First-principles data

With r²SCAN molecular dynamics, we obtain for the recoil ejection of Cl from the surface of Si(100)-2×1 passivated with one OH/H pair per dimer, OH aligned along one side of the row, after OH-to-Cl exchange at 0.8 nm⁻² (T = 0 K, cell area A = 1.18 nm², outward recoil ⊥ surface, Cl bound to 1 surface Si, height −0.14 Å relative to the topmost atom) (remark: this method missed its lab check on differences between elements' cohesive energies; from the kinematics of one elastic head-on hit from behind, so not a sputtering threshold) a minimum incident He ion energy to reach the recoil threshold of 13.2 eV, a minimum incident Ne ion energy to reach the recoil threshold of 5.20 eV, a minimum incident Ar ion energy to reach the recoil threshold of 4.83 eV, a minimum incident Kr ion energy to reach the recoil threshold of 5.76 eV, a minimum incident Xe ion energy to reach the recoil threshold of 7.18 eV and a threshold electron energy for knock-on ejection of 72.5 keV.